Crystal & Space group & Theory & Remark & Energy of mixing from Sc2S3 and Sc2Se3 in the Fddd structure [meV/atom] \\
\hline
ordered Sc$_2$Se$_{2.5}$S$_{0.5}$ & Fdd2, orthorhombic & LDA & doubtful: it includes the strain energy of another functional's geometry & 2.380 \\